First-principles data

- monoclinic LiCu2TaSe2S2 (space group P2): DFT (r2SCAN) atomic volume 24 Å^3/atom
- ZrV2Ge2 (space group P4/mbm): PET-OMat-S (machine-learned potential) atomic volume 16 Å^3/atom